We ran r2SCAN meta-GGA on the 155Gd Mössbauer spectrum of AlGd2 (space group Pnma) and found that its mean isomer shift δ with respect to a source in SmPd3 is 0.22 mm/s.